An O atom (neighbours Ga at 1.87 Å (which has 4 O), Ga at 1.95 Å (5 O), Ga at 1.98 Å (4 O); 2.55 Å from the defect) at an O vacancy holding one H (charge -1; as H on metal; the missing O was bonded to 3 Ga; nearest metals Ga at 1.6 Å, Ga at 1.7 Å, Ga at 2.2 Å, Ga at 3.2 Å and Ga at 3.3 Å) in amorphous Ga-Zn-O with Ga:Zn = 5:1 was studied in LAK ΔSCF on r2SCAN geometries (remark: not checked against measurements; a learned potential made the glass; metals trap two of the electrons; without the cell's charged background, about 0.2 eV higher per unit of positive charge), where its core-level O 1s binding-energy shift (relative to its element's mean in the defect-free film) equals -0.25 eV.